Simulation summary

According to rev-vdW-DF2, the band of the Si-O stretch of OH bonded to Si (2 modes per cell) at the reacting site after the step O-HfBr3* + NH3 → O-HfBr2(NH2)* + HBr (earlier: HfBr4 binds at O-H and loses Br as HBr) on (101) surface of α-cristobalite SiO2 with 4.9 Q³ silanols/nm² (1.6 nm² cell) (remark: not checked against measurements; the product may have lower forms) has an infrared intensity (per cell, field normal to the surface) of 45 km/mol.